First-principles data

When conduction electrons in ZnMgSi2P4 (I-4, No. 82) is calculated with r2SCAN + SOC, the Seebeck coefficient at 900 K (doping 1e+18 per cm³) is -564 μV/K, the Seebeck coefficient at 900 K (doping 1e+19 per cm³) is -370 μV/K, the Seebeck coefficient at 900 K (doping 1e+20 per cm³) is -208 μV/K and the Seebeck coefficient at 900 K (doping 1e+21 per cm³) is -96 μV/K.

When p-type carriers in Cd3Se2S (Cc, No. 9) is calculated with r2SCAN + SOC, the Seebeck coefficient at 900 K (doping 1e+18 per cm³) is 692 μV/K, the Seebeck coefficient at 900 K (doping 1e+19 per cm³) is 501 μV/K, the Seebeck coefficient at 900 K (doping 1e+20 per cm³) is 308 μV/K and the Seebeck coefficient at 900 K (doping 1e+21 per cm³) is 140 μV/K.

When electrons in SrMgSn (Pnma) is calculated with r2SCAN + SOC (remark: The undoped crystal's own electrons and holes change the coefficient by 10 μV/K or more up to 10²⁰ per cm³ at 300 K, up to 10²⁰ at 600 K and up to 10²⁰ at 900 K, and the second set's often at heavier doping and lower temperature too. Those values hang on the overlap, and on giving electrons and holes the same relaxation time. r2SCAN can close a real gap. HSE06 gives these bands no gap), the Seebeck coefficient at 900 K (doping 1e+18 per cm³) is -47 μV/K, the Seebeck coefficient at 900 K (doping 1e+19 per cm³) is -54 μV/K, the Seebeck coefficient at 900 K (doping 1e+20 per cm³) is -115 μV/K and the Seebeck coefficient at 900 K (doping 1e+21 per cm³) is -109 μV/K.

We ran HSE06 + SOC on p-type carriers in Cu2SiTe2Se (Cmc2_1, No. 36) and found that its Seebeck coefficient at 900 K (doping 1e+18 per cm³) is 373 μV/K, its Seebeck coefficient at 900 K (doping 1e+19 per cm³) is 494 μV/K, its Seebeck coefficient at 900 K (doping 1e+20 per cm³) is 304 μV/K and its Seebeck coefficient at 900 K (doping 1e+21 per cm³) is 121 μV/K.